Crystal  Symmetry  Theory  Remark  Result
orthorhombic HgBa₂S₅  Pnma  hybrid DFT (HSE06)  -  theoretical Eg 2.7 eV
trigonal PtSe₂  P3̄m1  DFT-PBE  it relaxed far from the starting structure  formation energy -0.4 eV atom⁻¹